{"compound": "4H-silicon carbide", "system": "point defect Cr_C, on the 2a site with 4 Si neighbours at a mean 1.89 Å", "method": "r2SCAN meta-GGA", "shortest Cr–Si bond length, q = -1 [angstrom]": 2.10, "Δr(Cr) from the lattice site, q = -1 [angstrom]": 1.11}
{"compound": "GeSi3", "space_group": "P-4m2", "system": "Cr on Si's site, an ordered alloy, on the 2g site with 2 Si + 2 Ge neighbours at a mean 2.38 Å", "method": "r2SCAN meta-GGA", "shortest Cr–Si bond length, q = 0 [angstrom]": 2.42, "Δr(Cr) from the lattice site, q = 0 [angstrom]": 0.03, "shortest Cr–Si bond length, q = -1 [angstrom]": 2.41, "Δr(Cr) from the lattice site, q = -1 [angstrom]": 0.11}